DFT results

ωB97M-V/SMD//B3LYP-D4 gives the aqueous-phase attack of the HF₂⁻ ion that cleaves the Si–N bond of Si(NH₂)₂F-NH₂ (a cluster representing silicon nitride) (3 further explicit waters, etchant at 1 mol/L, an alternative to the lowest path found, associative path) (remark: this method missed its lab check; ωB97M-V's Si-N barriers are far below those from measured etch rates) a ΔG‡ at 25 °C (maximum rise in G from the reactants or any prior minimum) of 43.1 kJ/mol.